* LaOs2Si2 [I4/mmm]: r2SCAN ΔE_f -0.8 eV/atom
* Co(CN)3 [No. 225]: r2SCAN+rVV10 ΔE_f 0.3 eV/atom
* HgCo2S2 [No. 139], no spin: PBE ΔE_f -0.3 eV/atom
* Ba2CuNiN2 [P21/m]: r2SCAN ΔE_f -0.5 eV/atom
* Ti5Nb5Ge6 [Cm]: r2SCAN ΔE_f -0.6 eV/atom
* TbScBr2Cl4 [No. 102]: r2SCAN+rVV10 ΔE_f -2.4 eV/atom
* K2PdAs2 [No. 63]: r2SCAN+rVV10 ΔE_f -0.6 eV/atom
* Sc16Sn4O19F18 [No. 1]: HSE06+D3 ΔE_f -3.6 eV/atom